O in the Σ11 (113) symmetric grain boundary with a [11̄0] tilt axis in bcc Mo, 1.01 solute atoms per nm² by PBEsol (remark: the same calculation in r2SCAN missed its lab check) => minimum segregation energy over all sites, relative to the most stable bulk Mo site (negative if bound) -2.40 eV